crystal, system, functional, result
[Pb(NH3)5]2+ (solvent: water), "roughly square pyramidal, singlet", ωB97M-V/SMD//B3LYP-D4 with no outer waters, lowest Wiberg bond order from Pb to ammonia 0.27; highest Wiberg bond order from Pb to ammonia 0.37
aqueous [Pb(NH3)4(H2O)]²⁺, "roughly square pyramidal, singlet", ωB97M-V/SMD//B3LYP-D4 with no outer waters, lowest Wiberg bond order from Pb to ammonia 0.27; highest Wiberg bond order from Pb to ammonia 0.39; Pb–O(H2O) WBI 0.12
[Pb(NH3)6]2+ (solvent: water), "distorted pentagonal pyramidal, singlet", ωB97M-V/SMD//B3LYP-D4 with no outer waters, lowest Wiberg bond order from Pb to ammonia 0.22; highest Wiberg bond order from Pb to ammonia 0.39